r2SCAN meta-GGA run on a Ge dangling bond (backed by two Ge and one O) near the interface of Al2O3 on Ge(001), 0.3 Å into the Ge from interface 2, the lower (001) face of Ge against Al2O3, total charge +1, reaction: among the atoms of Ge-H + H in a bond of the channel, a step that breaks Ge-H, Ge-H, Ge-H and O-Al and forms Ge-H, Ge-Ge and O-H (remark: one path at one site in one model; a more direct path may be much lower; more than one step, with one saddle converged; not checked against measurements) finished: energy at the top of the reaction barrier, taking an isolated uncharged dangling bond plus free H₂ plus a hole at the germanium valence-band top as zero = 1.14 eV
r2SCAN meta-GGA run on near-interface Ge dangling bond with three Ge back-bonds at HfO₂/Ge(001), 0.7 Å into the Ge from interface 2, the lower (001) face of Ge against HfO2, total charge +1, reaction: Ge-H + H on an anion → bare Ge + H2 (remark: one path at one site in one model; the H2 is bound to the site; a doubtful saddle; no saddle lies above both ends; not checked against measurements) finished: energy at the top of the reaction barrier, taking an isolated uncharged dangling bond plus free H₂ plus a hole at the germanium valence-band top as zero = 0.42 eV